DFT results

## cubic ruthenium aluminum silicide (Ru$_{2}$AlSi) [Fm$\bar{3}$m, #225]
r2SCAN results
enthalpy of formation: -0.8 eV per atom

## triclinic Li$_{4}$FeSbPo$_{2}$O$_{12}$ [P1, #1]
r2SCAN results
enthalpy of formation: -1.4 eV per atom

## triclinic actinium gold iridium oxide (Ac$_{2}$AuIrO$_{8}$) [P$\bar{1}$, #2]
r2SCAN results
enthalpy of formation: -1.9 eV per atom

## monoclinic Np$_{2}$H$_{2}$BrCl$_{3}$ [Pm, #6]
r2SCAN+rVV10 results
enthalpy of formation: -1.8 eV per atom

## tetragonal Zr$_{4}$FePt intermetallic [I422, #97]
r2SCAN results
enthalpy of formation: -0.4 eV per atom

## tetragonal Hf$_{5}$RuZn$_{4}$ intermetallic [P4/mmm, #123]
r2SCAN results
enthalpy of formation: -0.3 eV per atom

## orthorhombic titanium rhodium nitride (Ti$_{3}$RhN) [Cmcm, #63]
r2SCAN results
enthalpy of formation: -1.2 eV per atom

## Y5PdIn4 [P4/mmm]
r2SCAN results
enthalpy of formation: -0.7 eV per atom

## orthorhombic Fr$_{2}$PtPo$_{2}$ [Immm, #71]
r2SCAN+rVV10 results
enthalpy of formation: -0.7 eV per atom

## orthorhombic europium nickel oxide (EuNiO$_{3}$) [Pnma, #62]
r2SCAN+U results
enthalpy of formation: -2.2 eV per atom

## TiV8Mo3 [P3m1]
r2SCAN results
enthalpy of formation: 0.0 eV per atom

## orthorhombic Zr$_{5}$Sn intermetallic [Cmmm, #65]
r2SCAN results
enthalpy of formation: -0.2 eV per atom

## monoclinic Ni(NH$_{3}$)$_{2}$Cl$_{2}$ (diamminenickel(II) chloride) [C2/m, #12]
r2SCAN+U+rVV10 results
enthalpy of formation: -0.7 eV per atom

## MnSnWO6 [P-31c]
r2SCAN+U results
enthalpy of formation: -2.0 eV per atom

## rhombohedral Ca$_{3}$LaMg$_{8}$ intermetallic [R3m, #160]
r2SCAN results
enthalpy of formation: -0.1 eV per atom

## cubic Sr$_{3}$Pd$_{3}$Bi$_{4}$ intermetallic [I$\bar{4}$3d, #220]
r2SCAN+rVV10 results
enthalpy of formation: -0.7 eV per atom